Compound; System; Method; Remark; Isotropic ³¹P hyperfine coupling a [MHz]; Axial ³¹P hyperfine coupling b (A∥ = a + 2b) [MHz]
GaP; Ga-site As (As_Ga), charge -1, spin 1/2, about C3v symmetry, nucleus: P with 3 Ga at 2.33 to 2.35 Å and 1 As at 2.42 Å, 2.42 Å from the atom with the most spin, mean of 3 alike; PBEsol on HSE06 geometries; "a mean over unlike nuclei or directions; the isotropic part lacks core polarization; in a test radical the isotropic part was over 25% off the all-electron value"; 69.6; 34.1
InP; In-site Pt (Pt_In), charge +1, spin 1, about Cs symmetry, nucleus: P with 1 Pt at 2.35 Å and 3 In at 2.59 to 2.63 Å, 2.35 Å from the atom with the most spin, mean of 2 alike; r²SCAN on HSE06 geometries; "the ground state is unsure; the isotropic part lacks core polarization"; 91.9; 23.5